Computed values

Compound; Symmetry; System; Functional; Remark; Formation energy [eV/atom]
La4FeOsRh2Si8; Cm; -; MS1; doubtful: it includes the strain energy of another functional's geometry; -0.7
Rh6Mg4InGa; I4/mmm; -; PBEsol; -; -0.5
Nb2AgF12; P-1; sheet, 1 layer; r²SCAN; doubtful: it includes the strain energy of another functional's geometry; -2.9
BaIrRhB2; I-4m2; -; PBEsol; -; -0.5
ScZnIn; P-62m; -; SevenNet-l3i5 (machine-learned potential); -; -0.4
MoCo3Ge4; R3; -; PET-OMat-S (machine-learned potential); -; -0.1
NbV4Mn5; P4/mmm; -; PET-OMat-S (machine-learned potential); -; -0.3
YbAgGe; P-62m; -; r²SCAN; -; -0.6